| compound | space group | theory | remark | result | expt. |
|---|---|---|---|---|---|
| TiV4B4P3 | P-6m2 | r²SCAN | - | phonon-limited resistivity at 300 K along the best direction in r2SCAN 19.07 μΩ cm; ratio of the highest to the lowest resistivity by direction in r2SCAN 1.56; phonon-limited resistivity at 77 K by Ziman's formula in r2SCAN 1.09 μΩ cm; rise of the phonon-limited resistivity with temperature at 300 K 0.461 % per K; Drude lifetime of the electrons at 300 K in r2SCAN 24.7 fs; plasma energy in r2SCAN 3.03 eV | - |
| YPaIr2Ge4 | Immm | r²SCAN | - | largest atomic moment 0.63 μB; magnetisation 0.00 T; size of the spin polarisation at Fermi level 0.0 %; lead of parallel spins over the best other order -12.4 meV per magnetic atom | - |
| hexagonal LaBr3 | - | r²SCAN+rVV10 | - | energy of formation -2.30 eV per atom | formation enthalpy -907.2 kJ/mol |
| LiMgIrGe | F-43m | GGA-PBEsol | - | energy of formation -0.41 eV per atom | - |
| PbInBr3 | R3c | r²SCAN | - | hole mass in the heaviest direction 2.089 mₑ; holes' distance to the next band at their edge 0.37 eV; mean mass of the heavier carrier 1.79 mₑ; ratio of the heavier carrier's mean mass to the lighter one's 1.92 | - |
| VO(OH)2 | Cmcm | r²SCAN+D4 | - | volume 8.2 Å³ per atom | - |
| In3AsTe3 | R3m | r²SCAN+rVV10 | - | computed least direct gap 1.25 eV | - |
| Th4C3N | Pm-3m | isotropic Eliashberg theory in r²SCAN | - | superconducting temperature by isotropic Eliashberg theory in r2SCAN 7.6 K | - |
| CaCu2S2 | P-3m1 | r²SCAN+rVV10 | - | energy of formation -1.11 eV per atom | - |
| Zn2I3Cl | P2221 | r²SCAN+rVV10 | - | computed band gap 3.61 eV | - |
| Na4Li2PbO5 | I4mm | r²SCAN+rVV10 | - | energy of formation -1.61 eV per atom | - |
| Cd3ZnGe4O12 | R3 | r²SCAN | - | hole mass in the heaviest direction 6.25 mₑ; holes' distance to the next band at their edge 0.16 eV; electrons' least distance to the next band, among the states near their edge 2.45 eV; holes' least distance to the next band, among the states near their edge 0.00 eV; distance from the electrons' edge to the other spin's 0.00 eV; distance from the holes' edge to the other spin's 0.00 eV | - |
| Ra3SnSeS3 | R3m | r²SCAN+rVV10 | - | volume 35.2 Å³ per atom | - |
| Na2CuAlP2 | Ibam | vdW-DF3-opt2 | - | volume 17.9 Å³ per atom | - |
| Sn3PI3 | R3m | r²SCAN+rVV10 | - | density 4.98 g/cm³; energy above competing phases 123 meV/atom; cohesive energy 2.85 eV/atom | - |
| CsSnI3 | Cmmm | HSE | - | computed least direct gap 1.68 eV | - |
| chalcopyrite CuFeS2 | - | r²SCAN+rVV10 | - | hole mass in the heaviest direction 2.45 mₑ; holes' distance to the next band at their edge 0.07 eV; electrons' least distance to the next band, among the states near their edge 0.14 eV; holes' least distance to the next band, among the states near their edge 0.00 eV | - |
| AcMgSnH | P3m1 | r²SCAN+rVV10 | - | energy of formation -0.71 eV per atom | - |
| PtSe | P42/mmc | HSE | - | computed band gap 0.93 eV | - |
| VP2 | C2/m | GGA-PBEsol | - | mean linear thermal expansion at 300 K in the full quasi-harmonic approximation by PBEsol 6.8 10⁻⁶/K; share of the other modes' expansion at 300 K that stiffening modes cancel, by PBEsol 0.0 % | - |
| K2AgAsCl6 | I4/m | r²SCAN+rVV10 | - | mean electron mass 0.54 electron masses | - |
| Rb3AuPb4H2 | P-4m2 | r²SCAN+rVV10 | - | volume 33.0 Å³ per atom | - |
| CaSmCuNiO6 | R3 | r²SCAN | 4f moments left out | largest atomic moment 0.77 μB; magnetisation 0.00 T; lead of parallel spins over the best other order -35 meV per magnetic atom | - |
| HfTiNi | Ima2 | r²SCAN | - | volume 16.2 Å³ per atom | - |
| Ni4Zn3Ge | Im-3m | r²SCAN | - | energy of formation -0.24 eV per atom | - |
| La2O2BrCl | P4mm | r²SCAN | - | net moment 0.00 μB per atom | - |
| CaNbO3(OH) | Pca21 | r²SCAN | - | energy of formation -2.74 eV per atom | - |
| K2Cd(SeO3)2 | R-3m | r²SCAN | - | net moment 0.00 μB per atom | - |
| CuTiS2 | R3m | r²SCAN+rVV10, from the optical spectrum | - | plasma energy of the free electrons 3.71 eV | - |
| Na2LiNdBi2 | P3m1 | r²SCAN+rVV10 | - | volume 26.9 Å³ per atom | - |
| BaCeO3 | Pnma | r²SCAN | without LO-TO splitting | top optical phonon 672 cm⁻¹ | - |
| In2Sn17 | P1 | r²SCAN+rVV10 | - | computed Kane energy of the transition across the least direct gap 1.41 eV | - |